Calculated properties

PBEsol on r2SCAN+rVV10 geometries gives a t-HfO$_{2}$ (001) slab in vacuum (P42/nmc, 6 cation layers) (indexing cell 3.6 Å × 3.6 Å × 5.2 Å, HF uptake of 2 per 25 Å² per side) (remark: not checked against measurements; it may have no barrier to the lower form; sensitive to the arrangement of H; only metastable) a size of the vacuum-level shift from one face to the other of 0.01 eV.

r2SCAN on r2SCAN+rVV10 geometries predicts that an isolated slab with 8 metal-atom layers built from bulk P21/c ZrO$_{2}$ in the (110) orientation (surface loading of 1 H$_{2}$O for every 39 Å² of each face) (remark: not checked against measurements; sensitive to the arrangement of H) has a size of the vacuum-level shift from one face to the other of 0.00 eV.